compound & symmetry & system & method & remark & result \\
\hline
stannite copper manganese tin selenide & I-42m & neutral manganese vacancy, Mn-rich & r2SCAN & - & unrelaxed formation energy E_f 2.26 eV \\
aluminum(III) oxide & Pbcn & aluminum vacancy & r2SCAN with HSE06 band edges & - & unpaired-spin count for q = -2 1; unpaired-spin count for q = -3 0.00 \\
(112) ZnSc2Y surface & Immm & Sc termination above YZn & r2SCAN & - & mean tensile surface stress (τ_11 + τ_22)/2 0.7 N/m \\
Ga2BaAs2 & P2_1/c & sulfur on the arsenic site, site 4e at 0.29 0.11 0.97 & r2SCAN+rVV10 with HSE06 band edges & further charges may be stable & 300 K emission peak width (FWHM) for capture of a VBM hole by the -1 charge state 0.46 eV \\